{"compound": "gaseous ScF2⁺", "system": "singlet, cation of: scandium difluoride", "method": "ωB97X-D3(BJ)", "Sc-F distance (center to ligand) [Å]": 1.763, "F-Sc-F angle [degrees]": 116}